Computed values

transition-state theory on HSE06-D3(BJ)//r2SCAN+rVV10 (no better than guessing on published processes) run on native copper oxide, modeled as Cu₂O(100) with 5.6 bridging OH groups per nm², versus amorphous SiO₂ with 4.1 OH groups per nm², initial uptake of MoCl5 after the inhibitor trimethoxy(propyl)silane (100 Pa; a layer with a one-molecule gap in each cell wherever it stays), precursor gas at 10 Pa (remark: r2SCAN+rVV10 missed its lab check on sticking probabilities; first steps on ideal surfaces, not a film's selectivity; one patch of a glass that a learned potential made; the slab has a lower form; this approach missed its lab check on selectivity; uptake on SiO2 may be too low; uptake on oxidised Cu may be too high) finished: log10 of the uptake rate on oxidised Cu over that on SiO2 (250 °C) = 0.3, log10 of the uptake rate on oxidised Cu over that on SiO2 (400 °C) = 1.1, log10 of the uptake rate on oxidised Cu over that on SiO2 (550 °C) = 1.6